Computed values

With r2SCAN+rVV10, we obtain for Al0.67Sc0.33N:Zn,Hf (4.17 and 4.17 cat%, respectively), layered hexagonal structure with the layers fixed flat (0 GPa, Al28Sc16Hf2Zn2N48 quasirandom supercell, single configuration) an ECN(Al) of 4.5, a mean interatomic distance from Al to its bonded neighbors of 1.977 Å, an ECN(Sc) of 4.8, a mean interatomic distance from Sc to its bonded neighbors of 2.115 Å, an ECN(Hf) of 4.9 and a mean interatomic distance from Hf to its bonded neighbors of 2.090 Å.

With r2SCAN, we obtain for Fe at the Mo(110)/TiN(111) coincidence interface with Ti-terminated TiN (energetically preferred site, 0.98 nm² of interface per solute atom, 14:13 surface cells matched at 0.8°, mismatch strain of 0.2% and -2.7% taken up by TiN) (remark: an idealized interface, with no sites tried inside the TiN) a distance between the iron solute and its closest molybdenum neighbor of 2.68 Å, a distance between the iron solute and its closest titanium neighbor of 2.69 Å, a distance between the iron solute and its closest nitrogen neighbor of 3.56 Å, a Bader charge on the Fe solute atom of -0.31 e, a μ_Hirshfeld(Fe solute) of 2.77 μB and a Voronoi atomic volume of segregated Fe of 15.9 Å3.

With DD-r2SCAN, we obtain for the point defect Rh_Hf in ordered Hf0.5Zr0.5O2 [Pc] (total magnetization (μB): 1 for q = -2, 0 for q = -3, metastable minimum for q = -3) (remark: a lower electronic state was found; the host also self-traps holes; such values missed their lab check) a vertical photoluminescence energy for hole capture at charge -3 of 3.76 eV.

With PBEsol ΔSCF on r2SCAN+rVV10 geometries, we obtain for a surface Cu atom (bonded to H and O, and to 2 Si of the adsorbate; 0.1 Å below the adsorbate-free surface's top heavy atom) beside reacted Si2H6 (split into SiH3 (on Cu and O) and SiH3 (on Cu)) on bare Cu2O (111) substrate (surface coverage 0.81 nm⁻²) (remark: its lab check passed, but had no case like this; another termination may be more stable; the surface is metastable, as it has a lower form; includes a rearrangement of the slab; its calibration, in a metal, may not carry over; other products may be lower; less sure for a transition metal in a compound) a Cu 2p3/2 BE (vs. E_vac of the adsorbate-free surface, one-point calibration to experiment) of 938.33 eV.

With rev-vdW-DF2, we obtain for the band of the Si-O stretch of O bonded to Ru and Si (one mode per cell) at the reacting site after the step O-Ru(C5H5)(CO)2* + H2O → O-Ru(OH)(CO)2* + CpH (earlier: RuCpEt(CO)2 binds at O-H and loses Et as C2H6) on hydroxylated α-cristobalite SiO2(101) (single silanols, 4.9 OH/nm²) (1.6 nm² supercell) (remark: such values missed their lab check in r2SCAN+rVV10; the product may have lower forms) a harmonic frequency of 978 1/cm.

Calculations on N_O–H_i in cubic O3Sc2 (charge 0, atom: N with 1 H at 1.03 Å, 4 Sc at 2.14 to 2.21 Å and 1 O at 2.76 Å, part of the defect) with PBEsol ΔSCF on r2SCAN geometries (remark: such values missed their lab check) yield a N 1s XPS chemical shift vs. N on the O site (q = -1) of 1.59 eV.

With LDA, we obtain for Ga-substituted wurtzite Zn0.67Mg0.33O (cation-site fraction 4.17%) with compensating cation vacancies (cation-site fraction 2.08%) (σ = 0, monodomain, single SQS configuration, Zn29Mg16Ga2O48) (remark: not checked against measurements) an elastic constant C11 of 204 GPa, an elastic constant C12 of 121 GPa, an elastic constant C13 of 106 GPa, an elastic constant C33 of 187 GPa and an elastic constant C44 of 41 GPa.

Calculations on the aluminum silicate model compound SiF3-OAl(OH)2(H2O) undergoing neutral Si–O hydrolysis in aqueous medium (extra explicit H2O: 3, medium: pure water, mechanism: associative) with ωB97M-V/SMD//B3LYP-D4 (remark: this method missed its lab check; includes the metal's uptake of water; the metal may hold too few waters; forms with a further bridge, which can be much lower, were left out) yield a relative free energy of the product complex (PC) at 25 °C, with the sum of the isolated reactants set to zero of 0.8 kJ mol⁻¹.

With HSE06, we obtain for interstitial molecular O2 in amorphous In-Ga-Zn-O with In:Ga:Zn of 3:1:2 (remark: a learned potential made the glass; not checked against measurements, and a related check on crystals missed) a standard deviation of the effective correlation energy (U) for sites next to voids of 0.45 eV.

With r2SCAN, we obtain for an O atom (neighbours Ga at 1.79 Å (which has 4 O), In at 2.04 Å (5 O), In at 2.27 Å (4 O); 3.27 Å from the defect) at an O vacancy (charge 0; the missing O was bonded to 2 In and 1 Ga; nearest metals In at 1.7 Å, In at 1.9 Å, Ga at 2.0 Å, In at 3.6 Å and In at 3.8 Å) in amorphous In-Ga-O with In:Ga = 2:1 (remark: such values missed their lab check; a learned potential made the glass) a ¹⁷O C_Q of 4.12 MHz and an electric field gradient asymmetry parameter of 0.76.

With ωB97M-V/SMD//B3LYP-D4, we obtain for the reaction SiF3(SiH(SiH3)2) + H2O → SiF3(OH) + SiH2(SiH3)2 in aqueous solution (undissociated species, c = 1 mol/L, pure H2O as implicit solvent only) (remark: checked against only a few measurements) a Gibbs free energy of reaction at 25 °C of -111.4 kJ mol⁻¹ and an electronic reaction energy of -90.7 kJ mol⁻¹.

Calculations on an O atom (neighbours Ga at 1.90 Å (which has 5 O), Zn at 1.95 Å (4 O), In at 2.13 Å (5 O), Zn at 2.48 Å (4 O); 2.6 Å from the defect) at an O vacancy holding two H (charge 0; as two H on metals; the missing O was bonded to 3 In and 1 Zn; nearest metals Zn at 2.3 Å, In at 2.3 Å, In at 2.4 Å, In at 2.5 Å and In at 3.0 Å) in amorphous oxide with a metal composition of In:Ga:Zn = 1:3:6 with LAK ΔSCF on r2SCAN geometries (remark: not checked against measurements; a learned potential made the glass) yield an oxygen 1s core-level binding energy minus its mean value in the film without defects of -0.36 eV.

With PBEsol, we obtain for the band of the antisymmetric Ru-C stretch of CH2 bonded to C and Ru (2 modes per cell) at the reacting site after the step Ru(dmbd)(CO)3 → Ru(dmbd)(CO)2* + CO* (dmbd = 2,3-dimethylbutadiene) on Mo(110) with no preadsorbed species (1.1 nm² supercell) (remark: such values missed their lab check in r2SCAN+rVV10; the product may have lower forms) an intensity-weighted band centre (harmonic) of 350 1/cm.

Calculations on one Ne atom on free-standing pristine monolayer InSe with RPBE-D3(0) on r2SCAN+rVV10 geometries (remark: r2SCAN+rVV10 missed its lab check on the few such cases measured) yield a ΔE_ads in the physisorption well (negative when bound) of -0.025 eV and a ΔE (in-pore well, vs. free gas) of 1.05 eV.

With r2SCAN, we obtain for the neutral point defect Vac_N in N6Ta5 [P6_3/mcm] (N chemical potential set to that of the pure element) (remark: not checked against measurements; the real crystal is probably full of vacancies, unlike this ideal one) an E_f of 2.53 eV.

Calculations on Ga on As's site next to O on As's site in zinc-blende GaAs [F-43m] (charge 0, spin 1/2, about C1 symmetry, nucleus: Ga with 4 Ga at 2.37 to 2.50 Å, part of the defect and with the most spin) with HSE06 (remark: the isotropic part lacks core polarization) yield a ⁶⁹Ga isotropic hyperfine coupling of -56.3 MHz and a b(⁶⁹Ga) (axial hf term, A∥ = a + 2b) of 78.6 MHz.